Calculated properties

According to derived from our DFT code (r2SCAN) and from the RPA on formation and cohesion (on r2SCAN's orbitals), CaPt2Si (Cmcm, no. 63) has an unsigned error in the DFT E_form relative to RPA of 0.11 eV atom⁻¹. At the derived from VASP (SCAN) and from the RPA on formation and cohesion (on r2SCAN's orbitals) level, La3AlC (Pm-3m, no. 221) shows an unsigned error in the DFT E_form relative to RPA of 0.08 eV atom⁻¹. According to derived from our DFT code (r2SCAN) and from the RPA on formation and cohesion (on r2SCAN's orbitals), LiNbO3-type LiTaO3 has an unsigned error in the DFT E_form relative to RPA of 0.05 eV atom⁻¹. According to derived from our DFT code (r2SCAN) and from the RPA on formation and cohesion (on r2SCAN's orbitals), ScTi2CN2 (Immm, no. 71) has an unsigned error in the DFT E_form relative to RPA of 0.12 eV atom⁻¹. According to derived from our DFT code (r2SCAN) and from the RPA on formation and cohesion (on r2SCAN's orbitals), TaVO3F4 (P3m1, no. 156) has an unsigned error in the DFT E_form relative to RPA of 0.24 eV atom⁻¹. According to derived from our DFT code (r2SCAN) and from the RPA on formation and cohesion (on r2SCAN's orbitals), La2GaP (Cmcm, no. 63) has an unsigned error in the DFT E_form relative to RPA of 0.11 eV atom⁻¹. At the derived from VASP (r2SCAN) and from the RPA on formation and cohesion (on r2SCAN's orbitals) level, Sc2NiZn16 (R3m, no. 160) shows an unsigned error in the DFT E_form relative to RPA of 0.05 eV atom⁻¹. According to derived from our DFT code (r2SCAN) and from the RPA on formation and cohesion (on r2SCAN's orbitals), ScPd2Ge (Fm-3m, no. 225) has an unsigned error in the DFT E_form relative to RPA of 0.03 eV atom⁻¹. According to derived from ABINIT (r2SCAN) and from the RPA on formation and cohesion (on r2SCAN's orbitals), Ni6GeSb (Fm-3m) has an unsigned error in the DFT E_form relative to RPA of 0.01 eV atom⁻¹. According to derived from ABINIT (r2SCAN) and from the RPA on formation and cohesion (on r2SCAN's orbitals), ordered Hf0.5Ti0.5Pd3 (Fm-3m, no. 225) has an unsigned error in the DFT E_form relative to RPA of 0.06 eV atom⁻¹. According to derived from our DFT code (r2SCAN) and from the RPA on formation and cohesion (on r2SCAN's orbitals), Ti3AlN (Cmcm) has an unsigned error in the DFT E_form relative to RPA of 0.10 eV atom⁻¹. According to derived from our DFT code (r2SCAN) and from the RPA on formation and cohesion (on r2SCAN's orbitals), SrZrAs2 (R-3m, no. 166) has an unsigned error in the DFT E_form relative to RPA of 0.11 eV atom⁻¹. According to derived from our DFT code (r2SCAN) and from the RPA on formation and cohesion (on r2SCAN's orbitals), Ni3GaAl (C2/m, no. 12) has an unsigned error in the DFT E_form relative to RPA of 0.00 eV atom⁻¹.